{"compound": "amorphous 1:1:2 indium-gallium-zinc oxide", "system": "O atom (bonded to 2 In, 1 Ga and 1 Zn; to 1 In, 1 Ga and 1 Zn without the defect; 3.30 Å from the defect) at an O vacancy (charge +2; the missing O was bonded to 1 In and 2 Ga; nearest metals Ga at 1.8 Å, In at 2.4 Å, Ga at 2.7 Å, Ga at 3.2 Å and In at 3.6 Å)", "method": "HSE06 on r²SCAN geometries", "remark": "such values missed their lab check; a learned potential made the glass", "quadrupole coupling C_Q of ¹⁷O [MHz]": -3.51}
{"compound": "amorphous Ga-Zn oxide (Ga:Zn = 1:1)", "system": "O atom (bonded to 4 Zn; 3.75 Å from the defect) at an O vacancy (charge 0; the missing O was bonded to 3 Ga; nearest metals Ga at 1.5 Å, Ga at 1.9 Å, Ga at 2.1 Å, Zn at 3.2 Å and Zn at 3.6 Å)", "method": "HSE06 on r²SCAN geometries", "remark": "such values missed their lab check; a learned potential made the glass; includes a lasting rearrangement of the glass", "quadrupole coupling C_Q of ¹⁷O [MHz]": 2.55}
{"compound": "amorphous 5:1:6 indium-gallium-zinc oxide", "system": "O atom (bonded to 2 In and 1 Zn; 3.95 Å from the defect) at interstitial H (charge -1; as H on metal; nearest metals Zn at 1.7 Å, In at 1.9 Å, Zn at 2.2 Å, Zn at 3.3 Å and Zn at 3.3 Å)", "method": "LAK on r²SCAN geometries", "remark": "such values missed their lab check; a learned potential made the glass; usually not the lowest form at this charge", "quadrupole coupling C_Q of ¹⁷O [MHz]": 2.93}
{"compound": "amorphous In-Ga-Zn oxide (In:Ga:Zn = 1:3:2)", "system": "O atom (bonded to 2 In, 1 Ga and 1 Zn; 2.67 Å from the defect) at an O vacancy holding one H (charge -1; as H on metal; the missing O was bonded to 2 In, 1 Ga and 1 Zn; nearest metals Ga at 2.1 Å, In at 2.2 Å, Zn at 2.2 Å, In at 2.4 Å and Zn at 3.2 Å)", "method": "HSE06 on r²SCAN geometries", "remark": "such values missed their lab check; a learned potential made the glass; it may ionize in a larger cell; metals trap two of the electrons, and in HSE06 such forms are almost never as stable as charge +1", "quadrupole coupling C_Q of ¹⁷O [MHz]": 2.89}
{"compound": "amorphous oxide of In and Ga in the atomic ratio 1:1", "system": "O atom (bonded to 2 In and 2 Ga; to 1 In and 2 Ga without the defect; 3.91 Å from the defect) at an O vacancy holding one H (charge -1; as H on metal; the missing O was bonded to 1 In and 2 Ga; nearest metals Ga at 2.0 Å, Ga at 2.2 Å, In at 2.3 Å, In at 2.8 Å and In at 3.5 Å)", "method": "HSE06 on r²SCAN geometries", "remark": "such values missed their lab check; a learned potential made the glass; metals trap two of the electrons, and in HSE06 such forms are almost never as stable as charge +1; includes a lasting rearrangement of the glass", "quadrupole coupling C_Q of ¹⁷O [MHz]": 3.37}
{"compound": "amorphous oxide of In and Ga in the atomic ratio 2:1", "system": "O atom (bonded to 4 In; 3.04 Å from the defect) at an O vacancy with one H 4.1 Å away (charge -1; as H on metal; the missing O was bonded to 1 In and 2 Ga; the metals nearest to the vacant site are In at 1.6 Å, In at 1.6 Å, In at 2.9 Å, In at 3.2 Å and Ga at 3.5 Å)", "method": "LAK on r²SCAN geometries", "remark": "such values missed their lab check; a learned potential made the glass; metals trap two of the electrons, and in HSE06 such forms are almost never as stable as charge +1", "quadrupole coupling C_Q of ¹⁷O [MHz]": 2.93}
{"compound": "amorphous oxide of In and Zn in the atomic ratio 5:1", "system": "O atom (bonded to 2 In and 2 Zn; 2.68 Å from the defect) at an O vacancy holding two H (charge +2; as one H on metal and a hydroxyl; the missing O was bonded to 3 In; nearest metals In at 2.0 Å, In at 2.1 Å, In at 2.3 Å, Zn at 3.4 Å and In at 3.6 Å)", "method": "LAK on r²SCAN geometries", "remark": "such values missed their lab check; a learned potential made the glass; the sign means little, as η is near 1", "quadrupole coupling C_Q of ¹⁷O [MHz]": 1.04}
{"compound": "amorphous 2:3:1 indium-gallium-zinc oxide", "system": "O atom (bonded to 1 In and 2 Ga; 3.92 Å from the defect) (the lower in coupling of 2 such) at interstitial H (charge -1; as a hydroxyl; nearest metals Zn at 2.3 Å, Ga at 2.5 Å, In at 2.7 Å, In at 3.0 Å and Ga at 3.1 Å)", "method": "HSE06 on r²SCAN geometries", "remark": "such values missed their lab check; a learned potential made the glass; it may ionize in a larger cell; metals trap two of the electrons, and in HSE06 such forms are almost never as stable as charge +1; includes a lasting rearrangement of the glass", "quadrupole coupling C_Q of ¹⁷O [MHz]": 4.32}
{"compound": "amorphous oxide of Ga and Zn in the atomic ratio 1:2", "system": "O atom (bonded to 4 Zn; 3.97 Å from the defect) at an O vacancy (charge 0; the missing O was bonded to 4 Zn; nearest metals Zn at 1.7 Å, Zn at 1.8 Å, Zn at 2.0 Å, Zn at 3.1 Å and Zn at 3.3 Å)", "method": "HSE06 on r²SCAN geometries", "remark": "such values missed their lab check; a learned potential made the glass", "quadrupole coupling C_Q of ¹⁷O [MHz]": -1.98}
{"compound": "amorphous 10:1:1 indium-gallium-zinc oxide", "system": "O atom (bonded to 4 In; to 3 In and 1 Ga without the defect; 3.39 Å from the defect) at an O vacancy with one H 2.5 Å away (charge -1; as H on metal; the missing O was bonded to 3 In and 1 Ga; the metals nearest to the vacant site are Ga at 1.6 Å, In at 2.1 Å, In at 2.2 Å, In at 2.4 Å and In at 3.6 Å)", "method": "HSE06 on r²SCAN geometries", "remark": "such values missed their lab check; a learned potential made the glass; the structure isn't a minimum in HSE06; metals trap two of the electrons, and in HSE06 such forms are almost never as stable as charge +1", "quadrupole coupling C_Q of ¹⁷O [MHz]": -2.07}
{"compound": "amorphous In-Zn oxide (In:Zn = 1:5)", "system": "O atom (bonded to 1 In and 3 Zn; 3.25 Å from the defect) at interstitial H (charge +1; as a hydroxyl; nearest metals In at 2.5 Å, Zn at 2.5 Å, Zn at 2.6 Å, Zn at 2.8 Å and Zn at 2.8 Å)", "method": "HSE06 on r²SCAN geometries", "remark": "such values missed their lab check; a learned potential made the glass; includes a lasting rearrangement of the glass", "quadrupole coupling C_Q of ¹⁷O [MHz]": -3.59}
{"compound": "amorphous oxide of In and Ga in the atomic ratio 3:1", "system": "O atom (of a hydroxyl; neighbours Ga at 1.97 Å (which has 5 O), In at 2.13 Å (4 O), In at 2.60 Å (6 O); H at 0.988 Å; 0.99 Å from the defect) at interstitial H (charge +1; as a hydroxyl; nearest metals Ga at 2.5 Å, In at 2.6 Å, In at 2.9 Å, In at 3.0 Å and In at 3.1 Å)", "method": "r2SCAN", "remark": "such values missed their lab check; a learned potential made the glass; the sign means little, as η is near 1", "quadrupole coupling C_Q of ¹⁷O [MHz]": -5.22, "field-gradient asymmetry η": 0.89}